Simulation summary

Crystal, Case, Functional, Remark, Quadrupole coupling C_Q of ¹⁷O [MHz]
amorphous InGaZnO4 (cooled at 3 K/ps), "O atom (bonded to 1 Ga and 2 Zn; to 1 In, 1 Ga and 2 Zn without the defect; 3.26 Å from the defect) at an O vacancy holding two H (charge 0; as two H on metals; the missing O was bonded to 1 In, 1 Ga and 1 Zn; nearest metals Zn at 2.1 Å, In at 2.1 Å, Zn at 2.7 Å, Ga at 3.0 Å and Ga at 3.1 Å)", HSE06 on r²SCAN geometries, such values missed their lab check; a learned potential made the glass, 4.68